phonons alone in r2SCAN, at 300 K predicts that Sr3Ga4Ge4 (C2/m) has an electron MFP at 300 K (r²SCAN, incl. SOC correction if any) of 7.0 nm and an intrinsic (phonon-limited) resistivity ρ at 300 K of 55.30 uOhm cm.
r2SCAN+rVV10 predicts that Zr2CuGe4(151) (Cmcm) has an E_vac − E_F of 4.4 eV.
r2SCANh predicts that rock-salt BaO (Fm-3m) has a V/N of 21 Å^3/atom.
DFT (r2SCAN) gives PtIn6Ge2O9 (Fm-3m) a shear modulus G of 56 GPa and a Young's modulus of elasticity of 149 GPa.
TASK gives Ca2PtN2 (I4/mmm) a calculated offset of the lowest direct gap above the band gap from the TASK meta-GGA of 0.18 eV.
DFT (r2SCAN) gives U2IrC2 (I4/mmm) a bulk modulus K of 180 GPa.
rev-vdW-DF2 gives Y3Ag (Pnma) a net magnetic moment μ of 0.0 μB/atom.
DFT (r2SCAN) gives gamma-CuTi-type ZrAg a ΔH_f of -0.1 eV atom⁻¹.
HSE06+D3 gives NdSb3Te6 (P21/m) a ΔH_f of -0.5 eV atom⁻¹.
DFT (r2SCAN) gives Hf4BN3 (Pm-3m) a current spin polarization P (majority minus minority) of 0.00 %, a minimum plasma frequency over all directions of 5.73 eV, a ħω_p (largest principal component) of 5.73 eV, a ρ_0λ of 12.0 10⁻¹⁶ Ω m², a ρ_0λ along the optimal transport axis of 12.0 10⁻¹⁶ Ω m² and a worst-axis ρλ product of 12.0 10⁻¹⁶ Ω m².
DFT (r2SCAN) gives SrMnPF (P4/nmm) a shear modulus G of 40 GPa and a Young's modulus of elasticity of 99 GPa.
DFT (r2SCAN) predicts that UNi4Pt (F-43m) has a ΔH_f of -0.4 eV atom⁻¹.